Calculated properties

Formula  Space group  Case  Theory  Theoretical band gap [eV]
ZrOTe  Cmc21  -  HSE06+D3(BJ)  0.00
tetragonal PdAg4Zn5  P4/mmm, tetragonal  (101) surface, 9.1 Å thick  HSE12s  0.00
HoOF  R-3m  (0001) surface, 6.3 Å film  DFT-PBEsol  0.55
trigonal GaAlSeS  P-3m1, trigonal  free-standing 2D crystal, thickness of 4 layers  rVV10  1.35
Sr2CdSb2  Cmc21  -  DFT-r2SCAN  1.05
cubic Li4Hf3TiRh4Pb4  P-43m, cubic  -  ωB97X  5.44
hexagonal EuCdSn  P6_3mc, hexagonal  (10-10) surface, 12.7 Å thick  HISS  0.00
tetragonal CaScPt2Al  I-4m2, tetragonal  (100) surface, 6.2 Å thick  rev-vdW-DF2  0.00